compound & method & W$_{sep}$ [J/m^2] \\
\hline
TiN/HfO$_{2}$/SiO$_{2}$ (t_HfO$_{2}$ = 2.1 nm, t_SiO$_{2}$ = 0.5 nm, 1 Ta at cap plane, 3 N at O plane, 4 Hf at contact plane) & PBEsol rigid separation & 6.52 \\